r2SCANh run on monoclinic Ba15 Ca1 O32 Sn8 (Cm) finished: ΔH_f = -2.60 eV per atom
r2SCAN run on tetragonal Ca1 Mn4 Si4 Zr1 (P4/mmm) finished: site magnetic moment (max.) = 2.38 Bohr magnetons, μ_0M = 0.00 T, unsigned degree of spin polarisation at E_F = 0.00 %, min(E_non-FM) − E_FM = -20 meV per magnetic atom
r2SCAN run on orthorhombic Co1 Hf1 Zn1 (Imma) finished: calculated E_g = 0.00 eV
r2SCAN run on tetragonal Co1 Fe4 Si1 (P4/mmm) finished: average vacancy-set energy = 1.28 eV
r2SCAN+rVV10 run on CsI5 (Cmcm), (001) surface finished: surface energy γ = 0.14 J/m²
r2SCAN run on CoMo17N36 (R3m) finished: volume = 9.4 Å^3/atom
r2SCAN run on tetragonal Ba2 O5 Ti2 (P4/mmm) finished: bulk modulus K = 132 GPa
r2SCANh run on monoclinic Er1 N48 Ta24 Y7 (Cm) (remark: 4f levels left out) finished: calculated E_g = 1.39 eV
DD-RSH-CAM with spin-orbit coupling run on tetragonal Se1 Te4 Zn5 (I-4) finished: calculated E_g = 2.48 eV
r2SCAN+rVV10 run on monoclinic Ca2 Ga2 Ge1 O7 (P21), (10-1) surface finished: surface energy γ = 1.19 J/m²
r2SCAN run on triclinic As2 S4 Sr1 (P1), (010) surface finished: surface energy γ = 0.26 J/m²
r2SCAN+rVV10 run on CdInAlTe4 (I-4) finished: volume = 33.7 Å^3/atom
r2SCAN+U run on triclinic Mn7 Mo8 O48 Ru1 Sr16 (P-1) finished: calculated E_g = 1.12 eV
HSE06+D3 run on tetragonal Al1 Cu2 Ga1 S4 (I-4) finished: calculated E_g = 2.80 eV
r2SCAN run on orthorhombic Ba4 Fe1 O8 Ta1 (Cmmm) finished: ρ = 6.85 g/cm³, formation energy ΔE_cp relative to the most competing phases = -29 meV/atom, E_coh = 6.02 eV per atom
r2SCAN run on CaMnFeGe2 (I-4m2) finished: volume = 18.0 Å^3/atom
r2SCAN run on tetragonal Ag1 I4 Li1 Mg1 (I-4) finished: total magnetic moment per atom = 0.00 μB/atom
r2SCAN run on ZrAl3-type MgPd3 finished: elastic shear modulus = 43 GPa, Young modulus = 116 GPa
r2SCAN run on zincblende LiF (F-43m) finished: bulk modulus K = 58 GPa; vs measured: LiF (Fm-3m): bulk modulus = 67.1 GPa
r2SCAN run on trigonal Hf5 N4 (P-3m1) finished: volume = 12.9 Å^3/atom
r2SCAN+rVV10 run on orthorhombic Cu1 Sc2 Se1 (Cmcm) finished: volume = 18.9 Å^3/atom
r2SCAN run on orthorhombic Cu3 Pb1 (Pmmn) finished: bulk modulus K = 81 GPa
r2SCAN run on cubic Ca4 Ga1 Li1 (F-43m) finished: ΔH_f = -0.20 eV per atom
r2SCAN run on monoclinic N48 Te1 W7 Zr24 (Cm) finished: ρ = 7.08 g/cm³, formation energy ΔE_cp relative to the most competing phases = 42 meV/atom, E_coh = 6.65 eV per atom